Simulation summary

[r²SCAN+rVV10] LiAgHg2Br6 in #148: mean Bader basin volume (Li) = 3.8 Å³, mean Bader basin volume (Ag) = 19.4 Å³, mean Bader basin volume (Hg) = 25.4 Å³, mean Bader basin volume (Br) = 33.3 Å³
[DFT-r2SCAN] Ni3Sb2Te2 in C2/m: mean Bader basin volume (Ni) = 12.9 Å³, mean Bader basin volume (Sb) = 23.3 Å³, mean Bader basin volume (Te) = 26.2 Å³
[DFT-r2SCAN] Zr3Co2Sn3 in #63: mean Bader basin volume (Zr) = 16.0 Å³, mean Bader basin volume (Co) = 17.0 Å³, mean Bader basin volume (Sn) = 24.2 Å³
[DFT-r2SCAN] HfOSe in #198: mean Bader basin volume (Hf) = 11.5 Å³, mean Bader basin volume (O) = 12.1 Å³, mean Bader basin volume (Se) = 25.4 Å³
[DFT-r2SCAN] Mg3CrRh4 in P4/mmm: mean Bader basin volume (Mg) = 5.0 Å³, mean Bader basin volume (Cr) = 10.7 Å³, mean Bader basin volume (Rh) = 22.3 Å³
[DFT-r2SCAN] Nb2AuGa3 in #194: mean Bader basin volume (Nb) = 16.6 Å³, mean Bader basin volume (Au) = 20.5 Å³, mean Bader basin volume (Ga) = 13.9 Å³
[r²SCAN+rVV10] Rb4LiCe3Se8 in R-3m: mean Bader basin volume (Rb) = 28.7 Å³, mean Bader basin volume (Li) = 4.5 Å³, mean Bader basin volume (Ce) = 20.2 Å³, mean Bader basin volume (Se) = 39.8 Å³
[r²SCAN+rVV10] Ga2SnBi2 in #127: mean Bader basin volume (Ga) = 21.0 Å³, mean Bader basin volume (Sn) = 30.4 Å³, mean Bader basin volume (Bi) = 30.4 Å³
[r²SCAN+rVV10] K2SrCl4 in #55: mean Bader basin volume (K) = 21.0 Å³, mean Bader basin volume (Sr) = 18.8 Å³, mean Bader basin volume (Cl) = 36.2 Å³
[DFT-r2SCAN] HfZrRhPd in F-43m: mean Bader basin volume (Hf) = 14.1 Å³, mean Bader basin volume (Zr) = 13.7 Å³, mean Bader basin volume (Rh) = 22.7 Å³, mean Bader basin volume (Pd) = 21.0 Å³
[DFT-r2SCAN] ordered Ba0.25Ca0.75Pd2 in #156: mean Bader basin volume (Ba) = 23.0 Å³, mean Bader basin volume (Ca) = 13.7 Å³, mean Bader basin volume (Pd) = 21.3 Å³
[DFT-r2SCAN] NaTlGeF6 in #149: mean Bader basin volume (Na) = 8.4 Å³, mean Bader basin volume (Tl) = 32.5 Å³, mean Bader basin volume (Ge) = 5.5 Å³, mean Bader basin volume (F) = 16.5 Å³
[DFT-r2SCAN] K2NaPdF6 in #139: mean Bader basin volume (K) = 19.6 Å³, mean Bader basin volume (Na) = 7.2 Å³, mean Bader basin volume (Pd) = 11.8 Å³, mean Bader basin volume (F) = 15.1 Å³
[DFT-r2SCAN] CaAgF6 in P-1: mean Bader basin volume (Ag) = 11.1 Å³, mean Bader basin volume (Ca) = 11.9 Å³, mean Bader basin volume (F) = 14.6 Å³
[r²SCAN+rVV10] SrZrSb2 in #160: mean Bader basin volume (Sr) = 21.1 Å³, mean Bader basin volume (Zr) = 16.6 Å³, mean Bader basin volume (Sb) = 41.8 Å³
[DFT-r2SCAN] TiNbGa2 in #38: mean Bader basin volume (Ti) = 11.6 Å³, mean Bader basin volume (Nb) = 17.0 Å³, mean Bader basin volume (Ga) = 18.4 Å³